DFT results

Task: estimate the HISS result for the (100) surface of LaRhNiP2 in P4/nmm (12.2 Å film).
Answer: near-Fermi-level density of states (DOS, window half-width ≈ 0.2 eV) 0.252 states/eV per atom

Q: What does PBEsol+SOC give for substitutional copper on the tin site (Cu_Sn) in TiSn2O4 in P42/mbc (1 out of 8) (remark: doubtful)?
A: The total spin moment per cell is 0.462 μB, the maximum spin magnetic moment on a single atom is 0.238 μB and the maximum absolute site-resolved orbital moment m_orb is 0.023 μB.